MACE-MPA-0 (machine-learned potential) predicts that the (100) face of ordered Hf0.5Zr0.5S2 (#119) (5.1 Å thick) has a surface energy σ of 0.21 J/m².
rev-vdW-DF2 predicts that a neutral Te vacancy defect (site 2 of 4) in W3MoS4Te4 (#156) (36-atom supercell, referenced to the pure elements) has a ΔE_f of 1.70 eV.
DFT-r2SCAN predicts that the (010) surface of HfTiN2 (C2/m) (6.1 Å film) has an E_vac − E_F of 3.30 eV.
SevenNet-0 (machine-learned potential) predicts that NbVC (#11) has a bulk elastic modulus of 177 GPa.
rSCAN predicts that a (001)-cut slab of IrGe (thickness: approx. 9 Å) has a DOS within ~0.2 eV of E_F of 0.414 states/eV per atom.
DFT-PBEsol gives Sc2Se2Te (#119) (remark: doubtful: the gap is so narrow that the bands may be crossed or inverted) a calculated minimum direct energy gap of 0.193 eV.
DFT-PBEsol predicts that yttrium(III) phosphide (#225) has a DOS within ~0.2 eV of E_F of 0.114 states/eV per atom.
DFT-r2SCAN gives MgCd2Hg3S6 (#8) an electron effective mass of 0.10 mₑ.